DFT results

formula, space group, method, K0 [GPa]
Ti3Mo3Re, Pnma, r2SCAN, 201
NaSr3O3F, I-43m, PBEsol, 67
SiSe2, P21/c, r2SCAN, 10
NaNb9C6S6, P-31m, r2SCAN, 81
NiAs-type MnSb, P63/mmc, r2SCAN, 55
CaLaPd6B, F-43m, r2SCAN, 128
YSiTe3, P-1, r2SCAN, 14
Ag7Hg4AlSn3TcTe8Se8, P1, r2SCAN+rVV10, 35